First-principles data

- C3H6NSb (C2/c): rVV10 (remark: without LO-TO splitting) top zone-centre optical mode 3091 cm⁻¹
- Sr3ZrFeRuO9 (P3m1, trigonal): DFT-r2SCAN D(E) averaged from about 0.4 eV below to about 0.4 eV above E_F 0.195 states/eV per atom, spin polarisation in the vicinity of the Fermi level -93.84 %, largest local spin magnetic moment μ_spin 1.635 μB
- Ti6Y2N (P-3m1, trigonal): DFT-HSE06 calculated E_gap 0.00 eV
- C32H26P2O4 (P-1, triclinic): r2SCAN+D3(BJ) average volume per atom 9.4 A^3/atom